formula  space group  case  method  remark  result
gallium chloride GaCl3  -  two-dimensional (2D) nanosheet  DFT (LDA)  doubtful  mh* (harmonic average over directions) 0.879 m_e
B3 AlP  -  on the lattice of GaP  DFT-PBE  -  mh* (harmonic average over directions) 0.355 m_e
CaZnPI  R3m  -  DFT-PBE  doubtful  mh* (harmonic average over directions) 0.288 m_e
InGaAl4P6  C222  +1.5% uniaxial strain along [010]  DFT-PBEsol  -  mh* (harmonic average over directions) 0.290 m_e; total energy per atom referenced to zero strain 1.151 meV atom⁻¹; uniaxial normal stress (compression negative) 1.205 GPa
tin zinc oxide SnZnO2  P4mm  -  r2SCAN+rVV10  doubtful  mh* (harmonic average over directions) 1.823 m_e
cubic SrTiO3  Pm-3m  at 10 GPa  DFT-PBEsol  doubtful  mh* (harmonic average over directions) 1.075 m_e
titanium tungsten oxide TiWO5  Pmc21  -  DFT-r2SCAN  doubtful  mh* (harmonic average over directions) 1.836 m_e
lanthanum scandium aluminum oxide La2ScAlO6  Fm-3m  -  DFT-PBE  doubtful  mh* (harmonic average over directions) 1.010 m_e
Ag3IBr2  P-3m1  -  DFT-PBE  -  mh* (harmonic average over directions) 0.518 m_e; VRH shear modulus G 9.00 GPa; polycrystalline Young's modulus (Hill) 24.98 GPa; C11 49.62 GPa; C12 31.56 GPa
SnHfSi2O8  Pm  -  DFT-PBEsol  -  mh* (harmonic average over directions) 1.674 m_e
InGaAlAs3  Pmm2  +1.5% uniaxial strain along [001], other dimensions held  DFT-PBEsol  -  mh* (harmonic average over directions) 0.075 m_e
ordered K1.5Na0.5TeO3  P-3  -  PBE+D3(BJ)  -  mh* (harmonic average over directions) 1.914 m_e
LaLuGeI2  -  two-dimensional (2D) nanosheet  DFT-PBEsol  doubtful: the gap is so narrow that the bands may be inverted  mh* (harmonic average over directions) 0.424 m_e
ordered Na0.5Li0.5H  P4/mmm  -1% biaxial strain in the (001) plane  DFT-r2SCAN  -  mh* (harmonic average over directions) 0.718 m_e
H2TeO4  P212121  -0.75% biaxial strain in the (001) plane  r2SCAN+D3(BJ)  doubtful  mh* (harmonic average over directions) 5.364 m_e
lead mercury sulfide PbHgS2  I4/mcm  -  DFT-PBE  doubtful: the gap is so narrow that the bands may be inverted  mh* (harmonic average over directions) 0.419 m_e